Task: estimate the DFT-PBE result for the (001) surface of rock-salt YSb (space group Fm-3m) (9.2 Å film) (remark: doubtful: it includes the strain energy of another functional's geometry).
Answer: γ_surf 0.57 J/m2

Q: What does vdW-DF-cx give for monoclinic GaAl₃B₂N₆ (space group #8) (remark: doubtful)?
A: The harmonic average of the effective mass of holes over crystal directions is 0.887 m_0.

Q: What does MACE-MPA-0 (machine-learned potential) give for NiCu4Al5 (space group Cm)?
A: The incompressibility is 121 GPa.

Q: What does DFT-PBE give for a neutral chlorine-on-gallium antisite defect (Cl_{Ga}) in a sheet of TiGaCl₆ (32-atom cell)?
A: The vacuum work function is 5.77 eV.

Task: estimate the PBE+D3(BJ) result for the (001) surface plane of orthorhombic K₃Cl₂Br (space group #71) (20.7 Å film).
Answer: ionization potential (IP) 5.22 eV

Q: What does DFT-PBE give for the (100) surface plane of orthorhombic Pt₂GeSi (space group #31) (7.3 Å film)?
A: The N(E) within ~0.2 eV of E_F is 0.431 states/eV per atom.

Task: estimate the DFT-PBEsol result for monoclinic InGa₂Al₂P₅ (space group #6).
Answer: mass per unit volume 3.624 g/cm³, average distance from each atom to its closest neighbor 2.372 Å, a 6.783 Å, lattice parameter b 3.921 Å, c 16.12 Å and lattice angle β of the conventional cell 98.05 °

Task: estimate the DFT-PBEsol result for a neutral Ta vacancy (4-fold site) in Ta5Si3 (space group Fmmm) (32-atom cell, Si-rich) (remark: doubtful: it includes the strain energy of another functional's geometry).
Answer: formation energy 1.55 eV

Task: estimate the RPBE result for triclinic TiV₂MoO₈ (space group #2) (remark: doubtful: it includes the strain energy of another functional's geometry).
Answer: enthalpy of formation -2.19 eV atom⁻¹

Task: estimate the DFT-r2SCAN result for orthorhombic calcium carbonate (CaCO₃) (space group #62).
Answer: enthalpy of formation -2.45 eV atom⁻¹
When it is measured, the formation enthalpy is -1207 kJ/mol (BaCO3 type, 298 K).

Task: estimate the DFT-PBE result for a neutral selenium vacancy defect (v_{Se}) (site 2 of 3) in trigonal WMoSe₃Te (space group #156) (24-atom cell, from the pure elements) (remark: doubtful: it includes the strain energy of another functional's geometry).
Answer: formation energy 2.92 eV

Task: estimate the DFT-r2SCAN result for the (11-20) surface of wurtzite MgTe (space group P63mc) (13.7 Å film).
Answer: ionization potential (IP) 6.16 eV

Task: estimate the DFT-r2SCAN result for the (110) surface plane of rock-salt lithium fluoride (12.9 Å film).
Answer: ionization potential (IP) 7.56 eV
When LiF (Fm-3m) is measured, the ionisation energy is 12 eV (approximate value, top of F 2p valence band).

Task: estimate the PET-OMat-S (machine-learned potential) result for the (0001) surface plane of trigonal LiAg₂ (space group #164) (13.7 Å film).
Answer: γ_surf 0.53 J/m2

Q: What does DFT-PBEsol give for a neutral germanium self-interstitial (Geᵢ) in monoclinic Sn₂GeSiO₈ (space group #5) (24-atom cell, from the pure elements)?
A: The formation energy is 0.78 eV.

Q: What does DFT-HSE06 give for a neutral sulfur vacancy defect (v_{S}) (site 2 of 2) in a sheet of diarsenic trisulfide (As₂S₃) (30-atom cell)?
A: The electron affinity χ is 3.58 eV.